PET-OMAD-S (machine-learned potential) predicts that Heusler ScCu2Ga has a shear modulus (Hill average) of 35.25 GPa, a Young's modulus (Hill average) of 95.43 GPa, an elastic constant C11 of 131.6 GPa, an elastic constant C12 of 97.06 GPa, an elastic constant C44 of 56.62 GPa and a Poisson's ratio (Hill average) of 0.353.
revPBE predicts that Hf2Pd (I4/mmm, no. 139) (+1% biaxial strain parallel to (001)) (remark: without LO-TO splitting) has a highest zone-center phonon frequency of 164 cm⁻¹.
PBEsol gives rock-salt KH a mean electron effective mass of 0.50 electron masses.
PBEsol gives c-BP (under uniaxial strain of +2.4% in the [111] direction) a lattice constant a of 4.551 Å, a density of 2.946 g/cm³, a mean distance to the nearest neighbour of 1.963 Å, a shortest distance from B to its first shell of neighbours of 1.963 Å, a longest distance from B to its first shell of neighbours of 1.994 Å and a mean transverse strain of -0.208 %. Experimentally, unstrained BP (F-43m) has a density of 2.9 g/cm³. Experimentally, unstrained BP (zincblende, F-43m) has a = 4.538 Å (298 K).